First-principles data

LAK + Boltzmann transport with a constant mean free path gives ScPdGe in P-62m (r2SCAN structure) (remark: the same calculation in r2SCAN missed its lab check) a low-field ordinary Hall constant at 295 K for a field applied along the a direction (positive if hole-like) of 0.528 ×10⁻¹⁰ m³/C, a low-field ordinary Hall coefficient RH at 295 K for B ∥ c of 0.137 ×10⁻¹⁰ m³/C and a direction-averaged ordinary low-field Hall coefficient RH at 295 K (negative for electrons) of 0.398 ×10⁻¹⁰ m³/C.